Task: estimate the r²SCAN+D4 result for C18H14O2Se2 (P-1) ((001) biaxial strain, ε = +3%) (remark: doubtful).
Answer: direction-averaged hole mass m_h (harmonic mean) 1.177 m_0

Q: What does DFT (PBEsol) give for Na3NO3Se (R3c) (remark: doubtful)?
A: The direction-averaged hole mass m_h (harmonic mean) is 6.082 m_0.

Q: What does r²SCAN+D3(BJ) give for Mo3S3Se2Te (Cm)?
A: The direction-averaged hole mass m_h (harmonic mean) is 0.915 m_0.

Q: What does rev-vdW-DF2 give for Sr2SBr2 (R-3m)?
A: The direction-averaged hole mass m_h (harmonic mean) is 0.886 m_0, the G_VRH is 11.01 GPa, the VRH-averaged elastic modulus E is 27.94 GPa, the second-order elastic constant C11 is 49.96 GPa and the second-order elastic constant C12 is 13.38 GPa.

Q: What does r2SCAN meta-GGA give for RaO (P63/mmc) (remark: doubtful)?
A: The direction-averaged hole mass m_h (harmonic mean) is 1.107 m_0.

Task: estimate the DFT-LDA result for Pb3ZnS2Te2 (P3m1) (remark: doubtful).
Answer: direction-averaged hole mass m_h (harmonic mean) 0.570 m_0

Task: estimate the GAM result for AgLiCdSiS4 (I-4).
Answer: direction-averaged hole mass m_h (harmonic mean) 1.268 m_0

Task: estimate the DFT (PBEsol) result for wurtzite-derived zinc silicon nitride (under +1.5% shear between [001] and [100]).
Answer: direction-averaged hole mass m_h (harmonic mean) 1.186 m_0, energy relative to the unstrained structure 0.685 meV/atom and τ_shear 1.423 GPa

Q: What does r2SCAN meta-GGA give for Ba2ZnS3 (Pnma) (+1.6% (001) biaxial strain, out-of-plane dimension fixed)?
A: The direction-averaged hole mass m_h (harmonic mean) is 0.819 m_0, the energy relative to the unstrained structure is 4.274 meV/atom and the average in-plane normal stress (+ tensile, − compressive) is 1.557 GPa.

Task: estimate the HSE06+D3(BJ) result for ScOF (scandium oxide fluoride) (Pmmn) (remark: doubtful).
Answer: direction-averaged hole mass m_h (harmonic mean) 1.338 m_0

Q: What does r2SCAN meta-GGA give for SrSnZr2O6 (R3) (pressure: 4 GPa) (remark: doubtful)?
A: The direction-averaged hole mass m_h (harmonic mean) is 2.756 m_0.

Q: What does r²SCAN+D3(BJ) give for TaO2 (tantalum(IV) oxide) (I4_1/a)?
A: The direction-averaged hole mass m_h (harmonic mean) is 2.560 m_0.

Q: What does DFT (PBEsol) give for scheelite-type LuVO4 (I41/a) (+2.4% uniaxial strain along [100], other dimensions held) (remark: doubtful)?
A: The direction-averaged hole mass m_h (harmonic mean) is 2.062 m_0.

Q: What does DFT (PBEsol) give for Pb3SeSI2 (Cm)?
A: The direction-averaged hole mass m_h (harmonic mean) is 0.385 m_0.

Task: estimate the HSE06 hybrid DFT result for BaMoO4 (barium molybdate(VI)) (I4_1/a) (pressure: 16 GPa) (remark: doubtful).
Answer: direction-averaged hole mass m_h (harmonic mean) 2.325 m_0

Q: What does HSE06 hybrid DFT give for SrRuFeO6 (P-31c) (remark: doubtful)?
A: The direction-averaged hole mass m_h (harmonic mean) is 4.921 m_0.

Q: What does rVV10 give for C16H8N2 (P-1) (at 4 GPa)?
A: The direction-averaged hole mass m_h (harmonic mean) is 1.735 m_0.

Q: What does mBJ give for Ag5Se2Cl (C2/m)?
A: The direction-averaged hole mass m_h (harmonic mean) is 1.019 m_0.

Task: estimate the r2SCAN meta-GGA result for Pb4SSe2Te (C2/m) (+1.5% (001) biaxial strain, out-of-plane dimension fixed) (remark: doubtful).
Answer: direction-averaged hole mass m_h (harmonic mean) 0.163 m_0

Q: What does rVV10 give for C5H4N2O3Te2 (P-1) (remark: doubtful: the cell isn't fully relaxed)?
A: The direction-averaged hole mass m_h (harmonic mean) is 1.732 m_0, the G_VRH is 6.40 GPa, the VRH-averaged elastic modulus E is 17.01 GPa and the Poisson's ratio ν_H in the Hill approximation is 0.329.

Task: estimate the r2SCAN meta-GGA result for BeHgZn3Se5 (Imm2).
Answer: direction-averaged hole mass m_h (harmonic mean) 0.299 m_0

Q: What does HSE06 hybrid DFT give for oxide argyrodite Li6PO5Br ((001) biaxial strain, ε = +1%) (remark: doubtful)?
A: The direction-averaged hole mass m_h (harmonic mean) is 2.515 m_0.

Task: estimate the DFT (PBEsol) result for AlB4N5 (I-4m2) (-1.5% (100) biaxial strain, out-of-plane dimension fixed) (remark: doubtful).
Answer: direction-averaged hole mass m_h (harmonic mean) 0.943 m_0

Task: estimate the rev-vdW-DF2 result for C10H8Br2F2N2Pd (P-1) (remark: doubtful).
Answer: direction-averaged hole mass m_h (harmonic mean) 3.419 m_0